## Rb2KMnF6 (space group I4/m), neutral F vacancy (4-fold site), 30-atom cell, from the pure elements
GGA-PBEsol results
formation energy: 4.06 eV

## trigonal Ag$_{2}$SeSrTe (space group #156), neutral tellurium-on-selenium antisite defect, 30-atom cell, from the pure elements
GGA-PBEsol results
formation energy: 0.38 eV

## monoclinic As$_{2}$Be (space group #14), neutral arsenic vacancy defect (site 3 of 4), 48-atom cell, As-rich
GGA-PBEsol results
formation energy: 2.76 eV

## tetragonal AuRh$_{3}$Y$_{4}$ (space group #123), neutral yttrium vacancy defect (14-fold site), 32-atom cell, from the pure elements
HSE results
remark: doubtful: it includes the strain energy of another functional's geometry
formation energy: 3.21 eV

## cubic Al$_{16}$Ru$_{7}$Ti$_{6}$ (space group #225), neutral ruthenium vacancy defect (site 1 of 2), 29-atom cell, from the pure elements
rev-vdW-DF2 results
remark: doubtful: it includes the strain energy of another functional's geometry
formation energy: 1.09 eV

## triclinic Ge$_{2}$Si$_{9}$Sn$_{5}$ (space group #1), neutral tin vacancy defect (site 5 of 5), 32-atom cell, from the pure elements
PET-OMAD-S (machine-learned potential) results
formation energy: 1.03 eV

## tetragonal Al$_{8}$Fe$_{4}$Zr (space group #139), neutral aluminum vacancy defect (14-fold site), 26-atom cell, from the pure elements
PET-OMat-S (machine-learned potential) results
formation energy: 2.12 eV

## tetragonal Hf$_{2}$RuZn (space group #123), neutral zinc-on-ruthenium antisite defect, 32-atom cell, from the pure elements
GAM results
formation energy: 1.25 eV